Rh2Cu5 [C2/c], (110) surface, 8.3 Å film / GGA-PBEsol / theoretical band gap: 0.00 eV
In3GaPAs3 [Cm] / HSEsol / theoretical band gap: 0.54 eV
Y3MnAl3Ge2 (10-10) [P-62m], t_film = 11.9 Å / GGA-PBEsol (remark: not the ground state) / theoretical band gap: 0.00 eV
MgY3Ir2 [P4/mmm] / HSE03 / theoretical band gap: 0.00 eV
SrPtTeO6 [P312] / HSE06 / theoretical band gap: 4.15 eV
Au3Ag5 (100) [I-4m2], t_film = 6.1 Å / HISS / theoretical band gap: 0.00 eV
RbGeSbBr6 [P312], (11-20) surface, 10.8 Å film / PBEsol+D3(BJ) / theoretical band gap: 2.18 eV
vacancy-ordered double perovskite cesium hexabromostannate(IV) / PBE0@PBE / theoretical band gap: 3.13 eV
pyrochlore scandium digermanate / HSE06 / theoretical band gap: 5.60 eV
K2RuCl4Br2 [I4/mmm], (101) surface, 11.4 Å film / GGA-PBEsol / theoretical band gap: 0.00 eV
As2OS2 [P1] / GW (G0W0@PBEsol) / theoretical band gap: 1.98 eV
Co5Ni [Pm] / WC / theoretical band gap: 0.00 eV